DFT results

Experiment gives Ga2O3 (C2/m) a = 4.982, c = 13.433 Å (298 K, on the paper's own axes). When β-Ga2O3 [C2/m] is calculated with AM05, the lattice parameter a is 12.319 Å, the cell length b is 3.053 Å, the length of lattice vector c is 5.820 Å and the angle β between lattice vectors a and c is 103.75 degrees.